Simulation summary

The band of the O-H stretch of hydrogen-bonded OH bonded to Si (one mode per cell) at the reacting site after the step O-H* + (O)2Hf(C5H5)(NMe2)* → (O)3Hf(C5H5)* + HNMe2 (earlier: HfCp(NMe2)3 binds at O-H and loses NMe2 as HNMe2, then the grafted group loses NMe2 as HNMe2 to another O-H) on a-SiO2 terminated by OH at an areal density of 4.1 nm⁻² (cell covering 1.5 square nanometres) was studied in r2SCAN+rVV10 (remark: one small patch, and a learned potential made the glass; the product may have lower forms), where its average bond length for the stretching mode equals 0.968 Å, its Cartesian harmonic force constant k coupling the two atoms along their bond equals 46.5 eV/Å² and its hydrogen-to-oxygen distance in the hydrogen bond equals 1.98 Å.